Calculated properties

BiSc2SbO8 [#65]
functional: HSE06
electronic dielectric constant: 4.35
n: 2.09
double refraction: 0.216
electronic zero-frequency reflectivity R(0): 0.124
electronic contribution to the polarizability: 18.7 Å³ per formula unit

zirconium antimonide Zr5Sb4 [#193]
functional: r2SCAN
pressure coefficient dω/dp of the highest optical phonon: 3.9 cm-1/GPa
Grüneisen parameter of the highest-frequency mode: 1.73
γ_min for phonon modes with ω ≥ 50 cm-1: 1.0
incompressibility: 113 GPa

LiSrB3S6 [Cc]
functional: r2SCAN
stiffness matrix element C11: 62.0 GPa
stiffness matrix element C12: 23.0 GPa
stiffness matrix element C13: 16.3 GPa
stiffness matrix element C22: 54.7 GPa
stiffness matrix element C23: 15.6 GPa
stiffness matrix element C33: 27.1 GPa

scandium indium zirconium selenide Sc3In3ZrSe8 [#166], at 300 kelvin
functional: r2SCAN+rVV10
3rd-order/2nd-order force ratio in percent for thermal displacements with classical statistics: 20
percent of heat-carrying phonon scattering due to four-phonon processes: 25
coherences' conductivity κ_C as a percentage of total lattice thermal conductivity: 23

SrLaAlS4 [P21/m], electrons
functional: r2SCAN + spin-orbit coupling
900 K Seebeck coefficient when doped to 1e+18 carriers per cubic centimeter: -584 μV/K
900 K Seebeck coefficient when doped to 1e+19 carriers per cubic centimeter: -386 μV/K
900 K Seebeck coefficient when doped to 1e+20 carriers per cubic centimeter: -197 μV/K
900 K Seebeck coefficient when doped to 1e+21 carriers per cubic centimeter: -52 μV/K

manganese aluminum germanide [#62]
functional: r2SCAN
maximum phonon wavenumber: 343 cm-1
mean vibrational frequency: 193 cm-1
Debye temperature from the first moment of the phonon density of states: 371 K
width of the largest phonon bandgap: 0 cm-1
zero-point vibrational energy: 35.9 meV per atom
constant-volume specific heat capacity at 298 K: 0.447 J/g·K

L21 Ni2ZrSn
functional: r2SCAN
bulk resistivity at room temperature: 56.0 μΩ·cm

Cu4HfSe4 [I-42m]
functional: r2SCAN
remark: signs depend on the cell's orientation
r63 (ionic): -0.87 pm/V
r41 (ionic): -1.14 pm/V

SnAs2O4 [#14]
functional: r2SCAN
F_vib(50 K): 59 meV per atom
F_vib(100 K): 56 meV per atom
F_vib(200 K): 42 meV per atom
F_vib(298 K): 19 meV per atom
F_vib(600 K): -85 meV per atom
F_vib(1000 K): -280 meV per atom

AgCu2AsS4 [#121]
functional: r2SCAN
maximum e_33 over all directions: 0.21 C/m2
maximum longitudinal piezoelectric coefficient d_33*: 3.2 pC/N
largest piezoelectric shear constant d: 7.2 pC/N
absolute value of the hydrostatic piezoelectric charge coefficient: 0.0 pC/N
maximum longitudinal piezoelectric voltage coefficient: 25.4 mV m/N
highest thickness coupling coefficient k_t²: 0.3 %

Y3SbO3 [#12]
functional: r2SCAN
root-mean-square displacement of oxygen atoms along a at 298 K: 0.086 angstrom
rms displacement of O along the b axis at 298 K: 0.078 angstrom
u_rms,∥c(O, 298 K): 0.101 angstrom

lithium barium arsenide Li4Ba3As4 [#71], at 600 kelvin
functional: r2SCAN
lattice thermal conductivity: 0.75 W/(m·K)
k_L (no isotope scattering): 0.76 W/(m·K)
lattice thermal conductivity at a grain size of 100 nm: 0.66 W/(m·K)
lattice contribution to the thermal diffusivity: 0.45 mm²/s
constant-volume heat capacity: 1.67 MJ/(m³ K)
heat-capacity-weighted phonon–phonon linewidth in per cent of frequency: 7.4

SrBiSbO6 [#163], at 600 kelvin
functional: r2SCAN
median velocity of phonons carrying heat along the worst-conducting direction: 1.6 km/s
κ-weighted median phonon lifetime for transport along the least conductive direction: 8.3 ps

melilite-type Ba2ZnGe2OS6, at 600 kelvin
functional: r2SCAN
phonon frequency below which 50% of the heat is carried for a grain size of 100 nm: 37 cm-1
phonon frequency below which 90% of the heat is carried for a grain size of 100 nm: 98 cm-1

PbSb2Te4 [#166], mobile holes (h⁺)
functional: r2SCAN + spin-orbit coupling
remark: The undoped crystal's own electrons and holes change the coefficient by 10 μV/K or more up to 10¹⁸ per cm³ at 300 K, up to 10¹⁹ at 600 K and up to 10²⁰ at 900 K, and the second set's often at heavier doping and lower temperature too. Those values hang on the gap, and on giving electrons and holes the same relaxation time. r2SCAN usually makes a gap too narrow. HSE06 gives these bands a gap of 0.12 eV
max. power factor/τ (T = 300 K): 14 ×10¹⁰ W/(m K² s)
max. power factor/τ (T = 600 K): 33 ×10¹⁰ W/(m K² s)
max. power factor/τ (T = 900 K): 55 ×10¹⁰ W/(m K² s)

orthorhombic silver indium selenide, mobile holes (h⁺)
functional: r2SCAN + spin-orbit coupling
remark: The undoped crystal's own electrons and holes change the coefficient by 10 μV/K or more up to 10¹⁸ per cm³ at 600 K and up to 10¹⁹ at 900 K, and the second set's often at heavier doping and lower temperature too. Those values, of which some even have their sign reversed, hang on the gap, and on giving electrons and holes the same relaxation time. r2SCAN usually makes a gap too narrow. HSE06 gives these bands a gap of 0.99 eV
900 K Seebeck coefficient when doped to 1e+18 carriers per cubic centimeter: -190 μV/K
900 K Seebeck coefficient when doped to 1e+19 carriers per cubic centimeter: 345 μV/K
900 K Seebeck coefficient when doped to 1e+20 carriers per cubic centimeter: 290 μV/K
900 K Seebeck coefficient when doped to 1e+21 carriers per cubic centimeter: 132 μV/K

In2O(AsO4) [#2], CB electrons
functional: r2SCAN + spin-orbit coupling
300 K Seebeck coefficient when doped to 1e+18 carriers per cubic centimeter: -491 μV/K
300 K Seebeck coefficient when doped to 1e+19 carriers per cubic centimeter: -296 μV/K
300 K Seebeck coefficient when doped to 1e+20 carriers per cubic centimeter: -119 μV/K
300 K Seebeck coefficient when doped to 1e+21 carriers per cubic centimeter: -27 μV/K

magnesium zinc iron oxide Mg30ZnFeO32 [#123], at 600 kelvin
functional: r2SCAN+U
phonon frequency below which 50% of the heat is carried for a grain size of 100 nm: 144 cm-1
phonon frequency below which 90% of the heat is carried for a grain size of 100 nm: 438 cm-1

LiCa2C3H [#127], CB electrons
functional: r2SCAN + spin-orbit coupling
max. power factor/τ (T = 300 K): 9.9 ×10¹⁰ W/(m K² s)
max. power factor/τ (T = 600 K): 29 ×10¹⁰ W/(m K² s)
max. power factor/τ (T = 900 K): 51 ×10¹⁰ W/(m K² s)

CuPO3 [#148], mobile holes (h⁺)
functional: r2SCAN + spin-orbit coupling
remark: The holes are so heavy that they may hop rather than move in bands, which the calculation assumes
600 K Seebeck coefficient when doped to 1e+18 carriers per cubic centimeter: 868 μV/K
600 K Seebeck coefficient when doped to 1e+19 carriers per cubic centimeter: 670 μV/K
600 K Seebeck coefficient when doped to 1e+20 carriers per cubic centimeter: 471 μV/K
600 K Seebeck coefficient when doped to 1e+21 carriers per cubic centimeter: 270 μV/K

LiInGeO4 [Pnma]
functional: HSE06
electronic dielectric constant: 3.30
n: 1.82
double refraction: 0.027
electronic zero-frequency reflectivity R(0): 0.084
electronic contribution to the polarizability: 8.47 Å³ per formula unit

Mg2RuH4 [Cmcm], at 300 K
functional: r2SCAN
3rd-order/2nd-order force ratio in percent for thermal displacements with classical statistics: 18
percent of heat-carrying phonon scattering due to four-phonon processes: 11
coherences' conductivity κ_C as a percentage of total lattice thermal conductivity: 4

SrCl2·2H2O [#15]
functional: r2SCAN+rVV10
root-mean-square displacement of hydrogen atoms along a at 298 K: 0.209 angstrom
rms displacement of H along the b axis at 298 K: 0.198 angstrom
u_rms,∥c(H, 298 K): 0.222 angstrom
root-mean-square displacement of chlorine atoms along a at 298 K: 0.182 angstrom
rms displacement of Cl along the b axis at 298 K: 0.136 angstrom
u_rms,∥c(Cl, 298 K): 0.122 angstrom

IrSbP [#14], mobile holes (h⁺)
functional: HSE06 + spin-orbit coupling
(PF/τ)_max (300 K, abs(S) ≥ 100 μV/K): 16 ×10¹⁰ W/(m K² s)